When the bimolecular oxidative-addition reaction between RhCl3(g) and Si2H6(g) producing Rh(SiH3)2Cl3(g) is calculated with ωB97M-V//ωB97X-D3(BJ) (remark: this method missed its lab check on activation energies; a ground state's spin is unsure; one step's saddle wasn't found in DFT), the H(TS) − H(separated reactants) at 298 K for triplet step 2 of 2 is -71.9 kJ/mol. When an O atom (bonded to 2 Ga and 1 Zn; 2.51 Å from the defect) at an O vacancy holding one H (charge -1; as H on metal; the missing O was bonded to 3 Ga; nearest metals Ga at 1.6 Å, Ga at 1.7 Å, Ga at 2.2 Å, Zn at 3.3 Å and Ga at 3.5 Å) in amorphous Ga-Zn oxide (Ga:Zn = 2:1) is calculated with DFT (r2SCAN) (remark: such values missed their lab check; a learned potential made the glass; metals trap two of the electrons; the sign means little, as η is near 1), the C_Q(¹⁷O) is 5.21 MHz and the EFG tensor asymmetry is 0.93. When the band of the antisymmetric Ti-N stretch of NH bonded to three Ti (mixed with the antisymmetric Ti-N stretch of N bonded to Mo and three Ti; 13 modes per cell) at the reacting site after the step N-H* + MoO2Cl2 → N-MoO2Cl* + HCl on TiN(111) with a full layer of NH in place of the next N layer (0.9 nm² supercell) is calculated with r2SCAN+rVV10 (remark: such values missed their lab check in r2SCAN+rVV10; an idealized termination; the product may have lower forms; less sure, as it couples to atoms that were held), the intensity-weighted harmonic frequency ΣI_iω_i/ΣI_i is 445 cm-1 and the ν̃_harm with H replaced by ²H is 435 cm-1. When the gas-phase dissociative ionization e⁻ + PMe2(tBu) → PMe2 + tBu⁺ + 2 e⁻ is calculated with PBE0-D3(BJ)//ωB97X-D3(BJ) (remark: not checked against measurements), the thermodynamic threshold (T = 0 K) is 9.35 eV. When a Be substitutional on Al in YAl3N4 [#8] (alloy with ordered site occupancy, 2a crystallographic site with 4 adjacent nitrogen atoms, 1.92 Å away on average) is calculated with hybrid DFT (HSE06) (remark: the host's gap may be too narrow; not checked against measurements), the acceptor ionization energy (0/1-) is 1.31 eV and the E_CBM - E(0/1-) is 2.42 eV. When the aqueous-phase reaction Ga(OH)2(H2O)-NHGa(OH)2(H2O) + H2C2O4 breaking the Ga-N bond (cluster model of GaN) (with 3 extra explicit water molecules and 1 M etchant, route where the new group first attaches to the metal) is calculated with ωB97M-V/C-PCM//B3LYP-D4 (remark: this method missed its lab check; the change with temperature is unreliable; rough, as its top isn't a saddle; the metal has fewer neighbors than in many solids, so may react far more easily than its film; the metal may hold too few waters; ωB97M-V's barriers on metals are below measured ones; forms with a further bridge, which can be much lower, were left out), the common logarithm of the transition-state theory (TST) rate per bond per second in 1 molar etchant at 80 °C is 1.4. We ran r2SCAN+rVV10 on an N atom (bonded to 2 C and Si, and to Si of the surface) of intact adsorbed SiMe3(NMe2) on bare β-Si3N4(10-10) (coverage 0.76 per nm²) (remark: a bond of the surface opens) and found that its N–C bond length is 1.50 angstrom, its N–Si bond length is 1.90 angstrom, its adsorbate–substrate bond distance d(N–Si) is 1.87 angstrom and its height above the topmost non-hydrogen atom of the adsorbate-free surface is 2.2 angstrom. We ran RPBE on a single Au adatom at an A step (with a square microfacet) of Ru(0001) (remark: the same calculation in r2SCAN+rVV10 missed its lab check on metal adatoms) and found that its E_ads(step foot) relative to the gas-phase atom (negative = exothermic) is -3.258 eV.